Simulation summary

1. LaPt2Si2 (P4/nmm, tetragonal): DFT-r2SCAN electrons per atom (filled shells, Si 3p) 2.8, band centre from the Fermi level (filled shells, Si 3p) -3.96 eV
2. Ce2AgS4 (Fdd2, orthorhombic): DFT-r2SCAN electrons per atom (filled shells, Ag 4d) 9.7, band centre from the Fermi level (filled shells, Ag 4d) -4.24 eV, electrons per atom (filled shells, Ce 5d) 1.9, electrons per atom (filled shells, Ce 4f) 1.1, band centre from the Fermi level (filled shells, Ce 4f) -0.82 eV, electrons per atom (filled shells, S 3p) 4.6
3. K3Y2BiO6 (C2/m): DFT-r2SCAN electrons per atom (filled shells, K 3p) 5.9, band centre from the valence band top (filled shells, K 3p) -12.98 eV, electrons per atom (filled shells, Y 4d) 1.2, band centre from the valence band top (filled shells, Y 4d) -2.52 eV, electrons per atom (filled shells, Bi 6s) 1.8, band centre from the valence band top (filled shells, Bi 6s) -8.24 eV
4. K3LiTh2O6 (C2/m, monoclinic): DFT-r2SCAN electrons per atom (filled shells, O 2p) 4.9, band centre from the valence band top (filled shells, O 2p) -1.13 eV
5. Sr4AgIn (C2/c, monoclinic): DFT-r2SCAN electrons per atom (filled shells, Ag 4d) 9.9, band centre from the Fermi level (filled shells, Ag 4d) -5.00 eV, electrons per atom (filled shells, In 5s) 1.7, band centre from the Fermi level (filled shells, In 5s) -5.16 eV, electrons per atom (filled shells, In 5p) 3.7, band centre from the Fermi level (filled shells, In 5p) -0.95 eV
6. CoNi6Cu2 (P-6m2): DFT-r2SCAN electrons per atom (filled shells, Co 3d) 7.7, band centre from the Fermi level (filled shells, Co 3d) -3.11 eV, electrons per atom (filled shells, Ni 3d) 8.8, band centre from the Fermi level (filled shells, Ni 3d) -2.14 eV, electrons per atom (filled shells, Cu 3d) 9.8, band centre from the Fermi level (filled shells, Cu 3d) -3.03 eV
7. Na2MgS2 (Ibam, orthorhombic): DFT-r2SCAN electrons per atom (filled shells, S 3p) 5.4, band centre from the valence band top (filled shells, S 3p) -1.06 eV
8. SrCu4AsP2 (P4/mmm): DFT-r2SCAN electrons per atom (filled shells, P 3p) 4.2, band centre from the Fermi level (filled shells, P 3p) -4.29 eV
9. LiBa4Bi3O12 (Im-3m, cubic): DFT-r2SCAN electrons per atom (filled shells, Ba 5p) 5.9, band centre from the valence band top (filled shells, Ba 5p) -10.56 eV, electrons per atom (filled shells, Bi 6s) 0.9, band centre from the valence band top (filled shells, Bi 6s) -8.51 eV, electrons per atom (filled shells, Bi 6p) 1.1, band centre from the valence band top (filled shells, Bi 6p) -3.80 eV
10. In2Al (I4/mcm, tetragonal): DFT-r2SCAN electrons per atom (filled shells, In 5s) 1.3, band centre from the Fermi level (filled shells, In 5s) -4.53 eV, electrons per atom (filled shells, In 5p) 1.7, band centre from the Fermi level (filled shells, In 5p) -3.64 eV, electrons per atom (filled shells, Al 3p) 2.1, band centre from the Fermi level (filled shells, Al 3p) -4.14 eV
11. cesium diiodobromide (Pnma, orthorhombic): r2SCAN+rVV10 electrons per atom (filled shells, Cs 5p) 6.0, band centre from the valence band top (filled shells, Cs 5p) -7.02 eV, electrons per atom (filled shells, I 5p) 5.1, band centre from the valence band top (filled shells, I 5p) -1.49 eV, electrons per atom (filled shells, Br 4p) 5.5, band centre from the valence band top (filled shells, Br 4p) -1.30 eV
12. Au2SbP2 (C2/m, monoclinic): DFT-r2SCAN electrons per atom (filled shells, P 3p) 3.6, band centre from the Fermi level (filled shells, P 3p) -4.37 eV
13. SrBiGaS4 (P21/m, monoclinic): r2SCAN+rVV10 electrons per atom (filled shells, Bi 6s) 2.0, band centre from the valence band top (filled shells, Bi 6s) -9.85 eV, electrons per atom (filled shells, Bi 6p) 2.0, electrons per atom (filled shells, Ga 4s) 0.9, band centre from the valence band top (filled shells, Ga 4s) -8.02 eV, electrons per atom (filled shells, Ga 4p) 1.8
14. Ba2ZnIn3 (Cm, monoclinic): DFT-r2SCAN electrons per atom (filled shells, In 5p) 2.7, band centre from the Fermi level (filled shells, In 5p) -1.79 eV
15. LuNi2SiH (Cmcm, orthorhombic): DFT-r2SCAN electrons per atom (filled shells, Si 3p) 3.2, band centre from the Fermi level (filled shells, Si 3p) -3.98 eV, electrons per atom (filled shells, H 1s) 1.2, band centre from the Fermi level (filled shells, H 1s) -6.81 eV
16. laurionite-type strontium hydroxide iodide: DFT-r2SCAN electrons per atom (filled shells, O 2p) 5.2, band centre from the valence band top (filled shells, O 2p) -2.41 eV, electrons per atom (filled shells, H 1s) 0.3, band centre from the valence band top (filled shells, H 1s) -5.16 eV, electrons per atom (filled shells, I 5p) 5.7, band centre from the valence band top (filled shells, I 5p) -1.05 eV